First-principles data

P-4m2 HgCdTe2(001) [zincblende (100)] on P-4m2 CdZnTe2(001) [zincblende (100)], fit 2 | r2SCAN+rVV10 | work of separation W_sep 0.715 J/m2 | shortest interfacial contact distance 2.63 angstrom | interface dipole (ID) -0.0784 eV
junction between In0.125Ga0.875As0.5625P0.4375 and AlxGa1−xAs (x = 0.1875), pseudomorphic on GaAs(001) | HSE06 + SOC | conduction-band offset (Al0.1875Ga0.8125As minus In0.125Ga0.875As0.5625P0.4375) 0.0158 eV | valence-band offset (In0.125Ga0.875As0.5625P0.4375 minus Al0.1875Ga0.8125As) -0.0410 eV | calculated E_g(In0.125Ga0.875As0.5625P0.4375) 1.56 eV | calculated E_g(Al0.1875Ga0.8125As) 1.53 eV